Relaxed structures from a DFT study of these cases:
- W on Ga's site with added H near the interface of amorphous HfO2 on amorphous InGaZnO4
- W on Ga's site near the interface of amorphous HfO2 on amorphous InGaZnO4

They can include metastable forms and reference structures, such as a clean host or a free molecule. Learned potentials proposed many of the starting structures, and made any amorphous part.

A periodic cell (Ga19HHf40In20O160WZn20, charge +4), relaxed in r2SCAN:
261
Lattice="11 0 0 0 11 0 0 0 26.3517" pbc="T T T"
O 7.932 1.046 0.065
O 6.09 8.412 0.121
In 1.745 9.302 0.282
O 5.21 0.112 0.519
O 4.446 5.72 0.457
Ga 0.862 4.355 0.728
O 3.474 8.262 0.7
In 9.566 2.166 0.932
O 10.355 5.587 0.859
Zn 5.255 2.063 1.028
O 0.22 7.95 1.141
O 7.655 9.787 1.536
Zn 7.004 7.514 1.608
O 7.207 5.448 1.657
In 1.89 1.052 1.93
In 4.869 9.578 1.864
In 9.711 9.554 1.888
O 0.753 10.292 1.872
O 0.753 2.855 1.992
O 1.852 5.385 1.989
Zn 7.28 0.6 2.074
O 3.666 2.171 2.207
Ga 9.012 5.519 2.232
In 3.658 6.607 2.228
O 8.801 7.464 2.327
O 6.632 2.426 2.388
Ga 0.68 6.79 2.513
O 9.261 0.868 2.668
O 9.23 3.674 2.653
Zn 6.201 4.237 2.829
O 5.387 7.749 2.79
O 3.218 10.46 2.843
Zn 2.944 3.79 2.888
O 2.02 7.836 3.165
O 5.867 10.86 3.427
O 4.532 4.884 3.459
O 10.473 5.94 3.65
Ga 1.634 9.631 3.581
Zn 4.259 0.961 3.709
Zn 8.14 2.465 3.846
In 0.109 3.858 3.793
O 10.349 9.29 3.954
O 1.23 0.637 4.087
O 7.678 5.978 4.545
In 9.132 7.607 4.531
In 10.19 0.395 4.577
O 2.004 4.015 4.594
In 5.833 7.155 4.736
Ga 6.837 10.37 4.88
O 3.739 6.818 4.971
O 7.295 8.642 5.045
O 6.809 3.248 5.078
O 8.168 0.672 5.248
O 10.22 2.648 5.203
O 3.757 1.747 5.397
O 2.087 9.454 5.443
In 3.686 4.786 5.519
Ga 7.289 4.798 5.904
In 2.03 0.65 6.056
Zn 5.445 2.176 6.058
Ga 3.023 8.02 6.106
O 5.973 0.094 6.377
O 5.658 5.566 6.377
O 9.931 7.528 6.497
O 10.965 10.747 6.458
Zn 0.417 8.804 6.674
O 4.734 8.507 6.783
Ga 10.691 3.073 6.924
Ga 7.715 1.018 7.066
O 8.364 4.92 7.41
O 1.839 7.432 7.366
O 0.115 4.769 7.478
Ga 4.811 10.197 7.486
O 1.034 1.925 7.594
O 3.319 4.409 7.564
Ga 9.805 6.09 7.574
O 9.226 2.186 7.745
O 6.455 2.287 7.729
Zn 5.59 7.01 7.684
O 3.086 10.78 7.743
Zn 1.81 5.62 8.036
O 8.407 10.655 8.108
In 10.4 0.401 8.348
O 7.173 7.334 8.724
O 0.545 9.52 8.783
In 7.905 3.447 8.893
Ga 4.495 4.41 9.011
Zn 2.164 2.247 9.078
O 5.614 10.439 9.129
O 4.553 6.319 9.223
In 7.452 9.276 9.237
Ga 2.297 10.008 9.256
O 10.146 6.669 9.38
Zn 5.524 1.401 9.5
O 4.009 2.709 9.621
O 6.217 4.469 9.906
Ga 10.721 8.351 9.925
O 3.554 8.858 9.977
O 2.112 5.739 10.065
O 2.218 0.478 10.329
O 10.178 0.807 10.337
O 7.208 1.969 10.254
Ga 3.301 7.086 10.42
In 6.343 6.543 10.519
O 8.933 3.994 10.728
O 9.187 9.105 10.671
O 1.369 2.848 10.814
Ga 9.578 5.708 10.871
O 1.156 8.232 11.137
O 6.343 8.771 11.08
Ga 4.788 9.913 11.079
In 8.428 0.771 11.333
O 5.037 0.716 11.445
Ga 1.639 4.545 11.398
Zn 0.718 0.973 11.492
Zn 6.853 3.403 11.64
In 3.393 1.95 11.673
O 8.137 6.512 11.702
H 10.354 9.834 11.798
O 4.551 6.691 11.891
O 10.982 5.235 11.988
O 3.287 4.042 12.193
In 8.023 8.55 12.435
In 9.784 3.316 12.648
O 10.934 9.944 12.585
O 3.929 9.405 12.681
O 7.885 2.187 12.882
O 7.963 10.569 12.943
O 10.616 1.494 13.041
Ga 4.438 5.179 12.967
W 1.036 8.251 13.02
O 6.185 4.495 13.119
O 1.933 6.68 13.188
O 2.377 1.091 13.294
Zn 5.084 8.091 13.426
O 10.48 7.525 13.516
O 0.861 3.765 13.837
Zn 7.618 5.904 13.869
O 6.896 7.679 13.908
O 9.238 4.768 14.018
Zn 9.916 10.878 13.978
Zn 3.273 10.473 14.108
Hf 0.326 5.613 14.241
Hf 7.057 0.999 14.472
O 1.645 9.117 14.468
Hf 1.137 1.944 14.647
O 5.219 2.03 14.704
O 4.408 5.339 14.805
Hf 5.872 3.878 15.322
O 4.445 8.225 15.285
O 8.541 10.978 15.384
O 0.322 0.176 15.507
O 10.296 2.483 15.649
O 7.606 2.646 15.593
O 1.76 5.897 15.718
O 5.835 10.761 15.659
O 7.247 5.287 15.89
O 10.225 5.925 15.923
O 2.441 2.533 16.031
O 3.078 10.855 15.988
Hf 9.16 4.137 16.11
Hf 3.67 6.665 16.188
Hf 4.418 1.3 16.543
Hf 9.657 0.9 16.73
Hf 5.857 8.974 16.663
Hf 1.346 9.808 16.797
O 7.602 8.137 16.938
O 4.909 3.496 16.972
O 10.833 8.259 17.101
O 2.458 7.976 17.248
O 0.138 4.162 17.436
Hf 0.597 6.373 17.389
O 5.176 7.006 17.458
Hf 2 3.378 17.797
O 8.63 4.638 17.925
Hf 7.137 6.07 17.926
O 10.675 10.632 17.907
O 5.819 1.216 18.017
Hf 9.153 8.794 18.187
O 9.366 2.012 18.343
O 3.464 2.044 18.4
O 2.286 5.339 18.404
O 2.332 10.335 18.41
O 8.182 10.573 18.415
O 5.229 9.564 18.484
O 1.029 2.152 19.002
O 6.106 4.895 19.041
Hf 5.334 3.051 19.106
Hf 3.444 8.527 19.115
O 8.307 7.173 19.17
Hf 10.136 3.753 19.264
O 10.743 6.044 19.256
O 1.518 7.975 19.723
Hf 6.381 0.177 19.78
Hf 9.781 0.453 19.757
Hf 2.621 0.795 19.847
O 9.963 9.123 20.016
O 6.94 2.34 20.143
O 3.827 6.889 20.242
O 4.667 1.177 20.447
Hf 1.628 5.99 20.367
O 8.784 4.67 20.453
O 0.641 0.16 20.706
O 0.653 4.162 20.714
O 3.243 9.854 20.654
O 9.814 2.245 20.815
O 4.369 3.8 20.761
O 8.162 0.112 20.923
Hf 9.352 6.545 20.919
Hf 0.681 9.152 21.215
O 6.034 9.827 21.437
O 2.405 2.014 21.496
Hf 7.65 3.488 21.677
O 0.196 7.031 21.744
Hf 4.568 5.631 21.767
O 8.039 7.773 21.836
Hf 0.516 2.387 21.903
O 6.549 5.202 22.086
O 2.475 5.81 22.168
Hf 4.246 2.318 22.377
Hf 4.231 9.323 22.424
Hf 7.955 9.709 22.406
O 2.154 8.676 22.619
O 10.125 9.518 22.626
O 8.968 5.549 22.806
O 4.112 0.253 22.928
O 6.26 2.433 22.872
O 5.052 7.39 22.916
O 8.781 2.878 23.261
O 4.183 4.245 23.259
O 0.622 0.863 23.471
Hf 7.277 6.678 23.481
Hf 1.548 6.966 23.539
O 0.485 3.462 23.563
O 8.539 0.079 24.011
O 7.213 8.721 24.077
O 3.323 2.124 24.367
Hf 9.71 4.413 24.374
Hf 10.431 10.454 24.435
O 6.154 0.325 24.609
Hf 7.381 1.985 24.584
O 0.094 6.034 24.616
O 4.024 9.286 24.575
O 5.889 5.863 24.812
O 2.989 6.358 24.755
O 0.637 8.642 24.919
Hf 4.164 0.283 24.991
Hf 1.236 2.062 25.033
Hf 4.01 4.344 25.248
O 8.501 6.335 25.186
Hf 4.62 7.428 25.377
O 8.245 3.612 25.608
O 5.588 3.095 25.764
Hf 7.302 10.017 25.791
O 10.754 3.321 25.93
Hf 10.146 7.275 25.882
O 9.304 9.241 25.897
O 10.832 0.794 25.959
O 2.271 3.705 26.05
O 2.398 0.381 26.158
Zn 6.87 4.863 26.202

A periodic cell (Ga19HHf40In20O160WZn20, charge +2), relaxed in r2SCAN:
261
Lattice="11 0 0 0 11 0 0 0 26.3517" pbc="T T T"
O 7.847 1.045 0.054
O 6.042 8.406 0.085
In 1.711 9.327 0.217
O 4.38 5.708 0.429
O 5.172 0.089 0.455
Ga 0.873 4.35 0.703
O 3.428 8.283 0.659
In 9.513 2.173 0.867
O 10.381 5.612 0.9
Zn 5.224 2.021 0.969
O 0.207 7.978 1.116
O 7.625 9.772 1.526
Zn 7.006 7.55 1.568
O 7.197 5.463 1.67
In 4.834 9.581 1.815
In 1.892 1.058 1.896
In 9.701 9.58 1.855
O 0.753 10.306 1.851
O 0.772 2.864 1.981
O 1.851 5.381 1.97
Zn 7.26 0.593 2.06
O 3.667 2.179 2.192
In 3.631 6.629 2.166
Ga 9 5.529 2.259
O 8.794 7.475 2.329
O 6.592 2.426 2.361
Ga 0.654 6.78 2.464
O 9.246 0.877 2.632
O 9.224 3.674 2.639
O 5.367 7.756 2.748
Zn 6.15 4.232 2.761
O 3.21 10.474 2.834
Zn 2.943 3.805 2.867
O 1.993 7.827 3.143
O 5.86 10.86 3.412
O 4.528 4.923 3.45
O 10.476 5.941 3.648
Ga 1.63 9.626 3.563
Zn 4.261 0.971 3.697
Zn 8.117 2.47 3.797
In 0.109 3.853 3.776
O 10.334 9.321 3.932
O 1.216 0.649 4.08
O 7.722 5.967 4.531
In 9.144 7.625 4.524
In 10.194 0.398 4.585
O 2.009 4.027 4.578
In 5.845 7.118 4.663
Ga 6.836 10.375 4.865
O 3.74 6.863 4.993
O 7.277 8.638 5.029
O 6.842 3.233 5.093
O 8.179 0.682 5.21
O 10.246 2.654 5.215
O 3.767 1.756 5.391
O 2.093 9.476 5.426
In 3.68 4.824 5.507
Ga 7.32 4.794 5.901
In 2.022 0.678 6.038
Zn 5.447 2.206 6.071
Ga 3.039 8.072 6.127
O 5.683 5.587 6.302
O 5.987 0.137 6.353
O 9.941 7.543 6.475
O 10.995 10.738 6.52
O 4.739 8.548 6.83
Zn 0.406 8.803 6.786
Ga 10.692 3.115 6.938
Ga 7.771 1.091 7.028
O 8.36 4.93 7.433
O 1.876 7.511 7.437
O 3.318 4.499 7.537
O 0.096 4.824 7.488
Ga 4.851 10.248 7.476
O 1.041 1.958 7.585
Ga 9.766 6.158 7.624
Zn 5.625 7.001 7.62
O 6.503 2.321 7.728
O 3.108 10.793 7.697
O 9.242 2.221 7.756
Zn 1.79 5.657 8.024
O 8.427 10.682 8.018
In 10.393 0.413 8.412
O 7.229 7.304 8.641
In 7.937 3.493 8.979
O 0.528 9.517 8.994
Zn 2.088 2.306 9.11
In 7.47 9.257 9.107
O 5.671 10.501 9.117
Ga 4.286 4.492 9.153
O 4.615 6.447 9.199
Ga 2.284 10.074 9.169
Zn 5.61 1.507 9.408
O 10.157 6.804 9.353
O 3.986 2.671 9.544
O 6.139 4.43 9.977
O 2.486 5.324 10.04
O 3.627 9.06 10.102
O 2.252 0.464 10.326
O 7.336 1.942 10.272
Ga 10.647 8.453 10.317
O 10.21 0.985 10.375
In 6.436 6.513 10.473
Ga 3.366 6.925 10.494
O 9.235 4.008 10.646
O 9.003 9.407 10.58
Ga 9.768 5.752 10.832
O 1.383 2.78 10.882
O 6.447 8.766 11.037
H 3.113 9.051 10.953
Ga 5.091 10.062 11.113
In 8.451 0.538 11.305
O 2.029 7.884 11.347
O 5.228 0.883 11.421
Zn 0.744 0.808 11.537
In 3.431 1.892 11.579
Ga 1.681 4.424 11.595
O 8.241 6.472 11.601
Zn 6.64 3.09 11.752
O 0.252 5.628 11.913
O 4.675 6.676 11.874
O 3.417 3.937 12.22
In 8.199 8.487 12.402
In 9.74 3.125 12.524
W 0.833 8.122 12.727
O 4.254 9.524 12.691
O 0.492 9.907 12.688
O 7.892 2.039 12.906
Ga 4.524 5.163 12.899
O 10.716 1.431 13.145
O 6.197 4.403 13.121
O 8.211 10.47 13.074
O 2.562 0.988 13.238
Zn 5.327 8.151 13.428
O 0.979 3.766 13.48
O 1.909 6.629 13.556
O 10.357 7.449 13.56
Zn 7.723 5.752 13.707
O 7.059 7.546 13.797
O 9.355 4.603 13.928
Zn 10.146 10.701 13.964
Zn 3.208 10.275 14.112
Hf 0.246 5.524 14.242
Hf 1.385 2.011 14.493
Hf 7.357 0.95 14.678
O 4.259 5.521 14.703
O 1.789 8.781 14.692
O 5.593 2.232 15.085
Hf 2.943 7.107 15.336
O 4.608 8.231 15.267
Hf 5.63 4.208 15.432
O 0.582 0.277 15.467
O 8.881 10.871 15.473
O 7.314 5.167 15.64
O 8.356 2.354 15.732
O 5.997 10.791 15.7
O 2.817 2.6 15.803
O 0.005 2.797 15.864
O 1.633 5.516 15.878
O 10.165 5.955 15.925
O 3.229 10.733 15.996
Hf 9.111 4.237 16.243
Hf 4.462 1.219 16.523
Hf 9.952 1.156 16.605
Hf 1.239 9.713 16.716
Hf 5.787 8.998 16.757
O 7.464 8.019 16.917
O 2.322 7.814 17.138
O 10.748 8.221 17.119
O 5.341 4.28 17.345
Hf 1.732 3.362 17.464
Hf 0.538 6.376 17.492
O 10.83 4.294 17.667
O 10.463 10.585 17.804
O 5.015 7.37 17.855
O 5.803 1.447 18.01
O 8.241 4.603 17.977
Hf 8.99 8.736 18.134
O 3.425 2.273 18.231
Hf 6.696 6.1 18.18
O 9.273 1.962 18.312
O 2.216 10.238 18.32
O 5.058 9.897 18.475
O 7.92 10.388 18.542
O 0.981 1.941 18.579
O 2.065 5.131 18.566
Hf 3.498 8.479 19.018
Hf 5.169 3.187 19.152
O 8.079 7.174 19.203
Hf 9.793 3.749 19.338
O 10.543 6.11 19.321
Hf 6.276 0.234 19.735
Hf 9.638 0.382 19.652
Hf 2.511 0.823 19.663
O 5.799 5.28 19.712
O 1.619 7.75 19.677
O 9.943 8.961 19.954
O 6.801 2.477 20.143
O 4.513 1.258 20.337
Hf 1.353 5.751 20.401
O 0.497 0.156 20.593
O 8.6 4.757 20.558
O 4.231 7.577 20.641
O 2.966 9.91 20.587
O 0.392 4.011 20.716
O 9.671 2.167 20.766
O 4.125 3.815 20.783
O 8.068 0.162 20.91
Hf 9.223 6.671 20.933
Hf 0.756 9.11 21.04
O 2.235 1.986 21.351
O 5.949 9.91 21.415
Hf 4.644 5.705 21.599
Hf 7.47 3.515 21.731
O 0.132 7.013 21.745
O 7.868 7.824 21.842
Hf 0.355 2.208 21.879
O 2.521 5.924 21.996
Hf 4.151 9.215 22.244
Hf 4.083 2.318 22.311
O 6.49 5.194 22.282
Hf 7.867 9.773 22.387
O 10.048 9.548 22.549
O 2.054 8.679 22.586
O 4 0.21 22.819
O 6.113 2.394 22.86
O 8.946 5.67 22.872
O 5.064 7.382 23.078
O 4.127 4.278 23.205
O 8.654 2.911 23.254
O 0.595 0.799 23.445
O 0.37 3.383 23.511
Hf 1.508 6.962 23.468
Hf 7.228 6.724 23.552
O 8.493 0.107 24.003
O 7.239 8.753 24.105
O 3.226 2.1 24.27
Hf 9.676 4.406 24.337
Hf 10.372 10.41 24.364
O 6.098 0.288 24.546
O 3.929 9.259 24.495
Hf 7.26 1.996 24.584
O 0.072 6.01 24.603
O 2.934 6.34 24.705
Hf 4.101 0.234 24.851
O 5.869 5.829 24.866
O 0.593 8.616 24.874
Hf 1.185 2.057 25
Hf 4.004 4.346 25.174
O 8.455 6.338 25.282
Hf 4.565 7.421 25.303
O 8.238 3.585 25.631
O 5.556 3.033 25.69
Hf 7.257 10.021 25.776
O 10.768 0.804 25.91
O 10.739 3.351 25.92
Hf 10.137 7.266 25.873
O 9.286 9.244 25.899
O 2.259 3.682 25.999
O 2.365 0.391 26.107
Zn 6.926 4.908 26.2

A periodic cell (Ga19HHf40In20O160WZn20, charge +2), relaxed in r2SCAN:
261
Lattice="11 0 0 0 11 0 0 0 26.3517" pbc="T T T"
O 7.857 1.047 0.05
O 6.044 8.403 0.091
In 1.708 9.325 0.229
O 4.37 5.711 0.429
O 5.174 0.086 0.454
Ga 0.864 4.346 0.707
O 3.427 8.281 0.661
In 9.519 2.166 0.884
O 10.372 5.608 0.893
Zn 5.223 2.021 0.978
O 0.201 7.974 1.119
O 7.628 9.776 1.525
Zn 6.995 7.54 1.583
O 7.188 5.455 1.68
In 4.831 9.579 1.819
In 1.884 1.055 1.904
In 9.695 9.569 1.869
O 0.742 10.306 1.854
O 0.752 2.852 1.976
O 1.843 5.373 1.975
Zn 7.258 0.591 2.067
O 3.66 2.173 2.192
In 3.63 6.617 2.184
O 6.603 2.422 2.349
Ga 8.995 5.527 2.256
O 8.788 7.472 2.329
Ga 0.651 6.777 2.469
O 9.221 3.673 2.641
O 9.244 0.876 2.652
Zn 6.167 4.218 2.81
O 5.359 7.755 2.76
O 3.202 10.473 2.828
Zn 2.944 3.798 2.876
O 1.991 7.829 3.134
O 5.852 10.858 3.41
O 4.523 4.903 3.453
O 10.469 5.939 3.649
Ga 1.626 9.624 3.569
Zn 4.25 0.966 3.705
Zn 8.132 2.453 3.808
In 0.102 3.846 3.781
O 10.334 9.309 3.941
O 1.213 0.64 4.095
O 7.707 5.969 4.538
In 9.14 7.615 4.538
In 10.196 0.384 4.608
O 1.998 4.015 4.578
In 5.823 7.128 4.688
Ga 6.824 10.368 4.867
O 3.711 6.825 4.975
O 7.28 8.635 5.018
O 6.826 3.232 5.067
O 8.178 0.667 5.224
O 10.23 2.655 5.223
O 3.759 1.762 5.395
O 2.109 9.466 5.417
In 3.669 4.794 5.525
Ga 7.308 4.784 5.896
In 2.033 0.643 6.06
Zn 5.455 2.174 6.069
Ga 3.031 8.045 6.111
O 5.967 0.116 6.346
O 5.667 5.567 6.303
O 9.927 7.537 6.5
O 0.001 10.711 6.537
O 4.764 8.511 6.751
Zn 0.405 8.789 6.816
Ga 10.685 3.114 6.948
Ga 7.772 1.053 7.046
O 8.35 4.915 7.429
O 1.866 7.504 7.426
O 0.075 4.82 7.523
Ga 4.822 10.196 7.469
O 1.032 1.946 7.582
O 3.282 4.482 7.559
Zn 5.645 6.995 7.618
O 6.51 2.297 7.722
Ga 9.742 6.156 7.651
O 3.088 10.761 7.726
O 9.246 2.204 7.768
O 8.459 10.667 8.04
Zn 1.772 5.663 8.053
In 10.424 0.407 8.431
O 7.271 7.278 8.628
In 7.93 3.471 8.963
O 0.534 9.511 9.05
O 5.717 10.473 9.048
Zn 2.138 2.28 9.066
In 7.464 9.239 9.094
Ga 4.283 4.504 9.164
O 4.671 6.381 9.178
Ga 2.341 9.971 9.26
Zn 5.602 1.439 9.407
O 10.168 6.799 9.395
O 4.015 2.68 9.534
O 3.738 8.905 9.838
O 6.185 4.418 10.021
O 2.474 5.479 10.053
O 2.255 0.461 10.315
O 7.297 1.946 10.281
Ga 10.637 8.45 10.335
O 10.162 0.998 10.394
Ga 3.415 7.118 10.405
In 6.449 6.508 10.466
O 8.995 9.383 10.596
O 9.211 4.01 10.653
O 1.397 2.821 10.825
Ga 9.767 5.742 10.866
O 6.421 8.731 11.019
Ga 4.906 9.896 11.029
In 8.381 0.523 11.28
O 5.159 0.717 11.33
O 1.95 8.028 11.292
Zn 0.744 0.879 11.477
In 3.465 1.877 11.549
Ga 1.724 4.468 11.531
O 8.247 6.468 11.642
Zn 6.681 3.192 11.714
O 4.657 6.709 11.848
O 0.242 5.612 11.964
O 3.465 3.949 12.129
In 8.144 8.507 12.392
In 9.72 3.1 12.497
O 4.209 9.44 12.705
O 0.578 9.969 12.683
W 0.975 8.218 12.752
O 7.867 2.05 12.901
Ga 4.515 5.193 12.863
O 10.768 1.466 13.134
O 6.195 4.442 13.125
O 8.243 10.486 13.075
O 2.65 1.024 13.255
Zn 5.324 8.11 13.43
O 1.107 3.749 13.479
O 1.947 6.635 13.533
Zn 7.745 5.755 13.68
O 10.314 7.503 13.74
O 7.069 7.56 13.833
O 9.406 4.585 13.912
Zn 10.153 10.759 13.928
Zn 3.336 10.332 14.104
Hf 0.33 5.441 14.216
Hf 1.436 2 14.493
Hf 7.365 0.968 14.678
O 4.259 5.533 14.682
H 10.202 7.709 14.692
O 1.648 8.712 14.72
O 5.606 2.246 15.101
Hf 2.944 7.101 15.343
O 4.585 8.249 15.276
Hf 5.639 4.227 15.415
O 0.586 0.281 15.454
O 8.897 10.894 15.465
O 7.34 5.166 15.601
O 8.38 2.37 15.723
O 5.993 10.798 15.684
O 2.849 2.609 15.817
O 0.037 2.818 15.849
O 1.67 5.497 15.886
O 10.21 5.959 15.888
O 3.216 10.739 15.966
Hf 9.127 4.255 16.221
Hf 4.468 1.225 16.529
Hf 9.974 1.179 16.598
Hf 1.222 9.728 16.718
Hf 5.791 9.004 16.754
O 7.469 8.021 16.912
O 2.309 7.824 17.139
O 10.718 8.223 17.076
O 5.369 4.308 17.337
Hf 1.745 3.378 17.459
Hf 0.544 6.383 17.491
O 10.835 4.309 17.659
O 10.473 10.594 17.792
O 5.016 7.381 17.852
O 5.809 1.462 18.006
O 8.252 4.628 17.955
Hf 8.983 8.743 18.143
O 3.432 2.292 18.238
Hf 6.693 6.108 18.186
O 9.276 1.968 18.305
O 2.228 10.256 18.307
O 5.057 9.914 18.46
O 7.917 10.396 18.534
O 0.985 1.948 18.556
O 2.065 5.15 18.567
Hf 3.493 8.494 19.02
Hf 5.176 3.203 19.152
O 8.073 7.189 19.212
Hf 9.792 3.755 19.327
O 10.54 6.135 19.308
Hf 9.642 0.388 19.649
Hf 6.278 0.246 19.739
Hf 2.513 0.835 19.664
O 5.796 5.293 19.715
O 1.612 7.769 19.674
O 9.947 8.995 19.945
O 6.804 2.486 20.145
O 4.516 1.263 20.336
Hf 1.349 5.769 20.402
O 8.59 4.759 20.538
O 0.503 0.169 20.586
O 4.226 7.585 20.637
O 2.969 9.923 20.583
O 0.385 4.028 20.706
O 9.676 2.175 20.759
O 4.133 3.82 20.784
O 8.071 0.168 20.906
Hf 9.218 6.663 20.937
Hf 0.751 9.126 21.048
O 2.234 2.002 21.347
O 5.952 9.916 21.41
Hf 4.639 5.712 21.606
Hf 7.477 3.522 21.74
O 0.126 7.021 21.742
O 7.879 7.827 21.848
Hf 0.355 2.222 21.882
O 2.517 5.931 21.995
Hf 4.152 9.221 22.247
Hf 4.085 2.324 22.314
O 6.487 5.198 22.282
Hf 7.869 9.778 22.388
O 10.056 9.555 22.544
O 2.055 8.685 22.584
O 4.002 0.215 22.819
O 6.115 2.403 22.859
O 8.937 5.653 22.859
O 5.064 7.383 23.074
O 4.123 4.284 23.206
O 8.661 2.905 23.256
O 0.591 0.806 23.44
O 0.373 3.392 23.512
Hf 1.505 6.971 23.474
Hf 7.224 6.725 23.556
O 8.494 0.105 23.999
O 7.23 8.758 24.101
O 3.226 2.104 24.272
Hf 9.669 4.411 24.345
Hf 10.372 10.413 24.368
O 6.099 0.295 24.548
O 3.935 9.261 24.492
Hf 7.263 1.999 24.589
O 0.066 6.016 24.598
O 2.931 6.345 24.702
Hf 4.101 0.236 24.856
O 5.866 5.833 24.87
O 0.595 8.617 24.875
Hf 1.183 2.057 25
Hf 3.996 4.348 25.179
O 8.458 6.338 25.268
Hf 4.563 7.423 25.313
O 8.225 3.596 25.625
O 5.55 3.038 25.696
Hf 7.255 10.022 25.779
O 10.77 0.799 25.907
O 10.729 3.345 25.918
Hf 10.134 7.269 25.873
O 9.282 9.242 25.892
O 2.249 3.684 25.999
O 2.363 0.389 26.107
Zn 6.897 4.893 26.217
